Mg<sub>2</sub>ZnCdO<sub>4</sub> (#115), 1/1 superlattice by GGA-PBEsol → compression modulus 122 GPa
Ba<sub>2</sub>AgAuBi<sub>2</sub> (#187), 1/1 superlattice by PET-OMAD-S (machine-learned potential) → V/N 32.0 Å³/atom
MoNiCuIr (#47) by PET-OMat-S (machine-learned potential) → V/N 13.2 Å³/atom
YbRbSSe (#160) by GGA-PBEsol → density of states within about 0.4 eV of the Fermi energy 1.387 states/eV per atom
Ni<sub>2</sub>SnBi (#187), 1/1 superlattice by r²SCAN → E<sub>f</sub> -0.09 eV per atom
Zn2PI, sheet, two layers, parallel, I over I by PBE+D3 → interlayer binding energy E<sub>b</sub> of the two sheets 0.294 J/m2
Hf<sub>2</sub>CN (#129), 4/4 superlattice by GGA-PBE → mass density 13.12 g cm⁻³, average nearest-neighbor distance 2.266 Å, lattice parameter a 3.244 Å, unit cell dimension c 18.42 Å, average distance from N to its 6 nearest neighbors 2.297 Å, average distance from C to its 6 nearest neighbors 2.298 Å
Co<sub>3</sub>Ni<sub>3</sub>N<sub>2</sub> (#149), 2/2 superlattice by GGA-PBE (remark: doubtful: it includes the strain energy of another functional's geometry) → E<sub>f</sub> 0.00 eV per atom
HfSSe, atomically thin sheet, bilayer, 180° twist, S on top of S by PBE+D3(BJ) → E<sub>vac</sub> − E<sub>VBM</sub> 5.69 eV
PdCuSn<sub>2</sub> (#51) by GGA-PBEsol → E<sub>f</sub> -0.30 eV per atom
TaS2, sheet, two layers, turned 180°, S over S by r2SCAN+D3(BJ) → lattice parameter a 3.369 Å, average nearest-neighbor distance 2.466 Å, vertical height h between the lowest and highest atoms 9.523 Å, centre-to-centre interlayer spacing 6.489 Å
GaSe (gallium selenide), atomically thin sheet, bilayer, 0° twist, Se at the hollow site by PBE+D3(BJ) → E<sub>vac</sub> − E<sub>VBM</sub> 5.46 eV
HfTiTa2N4 (P2/m) by SevenNet-0 (machine-learned potential) → Debye temperature Θ<sub>D</sub> from the average sound velocity 398.4 K
Li<sub>2</sub>CuHgSb<sub>2</sub> (#156), 3/3 superlattice by PBE+D3(BJ) → density of states within about 0.4 eV of the Fermi energy 0.298 states/eV per atom
ErThAu<sub>2</sub> (#51), 1/1 superlattice by GGA-PBEsol → density of states within about 0.4 eV of the Fermi energy 1.968 states/eV per atom, degree of spin polarisation around E<sub>F</sub> -56.89 %, maximum local spin moment 2.496 Bohr magnetons
MoSSe, atomically thin sheet, bilayer, parallel stacking, Se over Mo by r²SCAN (remark: doubtful) → E<sub>vac</sub> − E<sub>VBM</sub> 6.05 eV
Mn2Cd2AsPI2 (P3m1), 1 + 1 superlattice by DFT-LDA (remark: doubtful: it includes the strain energy of another functional's geometry) → E<sub>f</sub> 0.06 eV per atom
BiSbSeTe2, sheet, two layers, parallel, Te over Se by PBE+D3(BJ) (remark: doubtful) → E<sub>vac</sub> − E<sub>VBM</sub> 4.87 eV
WSeTe, sheet, two layers, turned 180°, Te over W by DFT-LDA (remark: doubtful) → E<sub>vac</sub> − E<sub>VBM</sub> 5.55 eV
Ga4PAsSb2 (Cm) by r²SCAN → average distance from Sb to its 4 nearest neighbors 2.600 Å
InGaS2, sheet by PBE+D3 (remark: doubtful) → E<sub>vac</sub> − E<sub>VBM</sub> 6.53 eV
Cd<sub>3</sub>ZnS<sub>2</sub>Se<sub>2</sub> (#6) by PET-MAD-S 1.6 (machine-learned potential) → V/N 25.4 Å³/atom
HfSTe (#156) by r²SCAN → density of states within about 0.4 eV of the Fermi energy 0.166 states/eV per atom
WSe<sub>2</sub> (tungsten diselenide), atomically thin sheet, bilayer, parallel stacking, Se over W by HSE (remark: doubtful) → E<sub>vac</sub> − E<sub>VBM</sub> 5.45 eV